Calculated properties

[r²SCAN+rVV10 with HSE06 band edges] HgAg₂I₄ in P-42m, point defect Hgᵢ (remark: further charges may be stable): zero phonon line (electron capture at charge +2) = 1.05 eV, relaxation energy (electron capture at charge +2) = 0.64 eV
[r²SCAN] (110)-oriented scrutinyite-type SnO₂ surface, terminated by O over Sn: filled surface states above valence top = 0.57 eV, tensile surface stress averaged over directions = -1.0 N/m